## MgCu2SiSe4 [Pmn21], Bi substituting for Si, 1 in 4
rMS-RPBEl results
net spin moment of the cell: 0.981 μB
largest spin moment on one atom: 0.108 μB

## IrCoRhAl4 [#38]
DFT (PBEsol) results
volume: 14.0 Å³ per atom

## Pd4Au4Bi(100) surface [#139], t_film = 8.7 Å
r²SCAN+SOC results
density of states within about 0.2 eV of the Fermi level: 0.529 states/eV per atom

## InSnSe3, V_Sn⁰ in a sheet, relative to the pure elements, supercell of 30 atoms
DFT-LDA results
remark: doubtful: it includes the strain energy of another functional's geometry
formation energy: 1.53 eV

## Pt4Ag5 [I4/mmm], (100) surface, 8.5 Å film
TM results
work function: 4.63 eV

## TaWCo9Cu [#160], Zr_Ta, 1-in-4 replacement
DFT (PBEsol) results
density of states within about 0.4 eV of the Fermi level: 1.088 states/eV per atom
spin polarisation near the Fermi level: -45.02 %
net spin moment of the cell: 33.58 μB
largest spin moment on one atom: 1.318 μB

## TiPt12Sn3 [#123], Ga_Sn (site 1 of 2), 1-in-6 replacement
BEEF-vdW results
density of states within about 0.4 eV of the Fermi level: 0.396 states/eV per atom

## Rh3Cu3Ag [#63]
DFT (PBEsol) results
computed band gap: 0.00 eV